{"formula": "m-ZrO₂(010) with TiN(001) top and bottom electrodes", "case": "Zr atom (bonded to 7 O at 2.01 to 2.79 Å and 1 N at 2.64 Å; 2.7 Å into the monoclinic ZrO2(010) from the electrode's outer plane) in a stack", "xc": "PBEsol ΔSCF on r2SCAN geometries", "remark": "atoms' shifts narrowly missed their lab check; one small model of the interface; the stack has a lower, rebuilt form; the stack's own moments are left out; a final state screened by an electron from the metal, up to 1 eV under the poorly screened one; the oxide's binding energies are probably too high", "difference of the Zr 3d binding energy from that of gaseous ZrF4 (the solid's counted from the Fermi level, and the gas's from the vacuum level) [eV]": -8.59}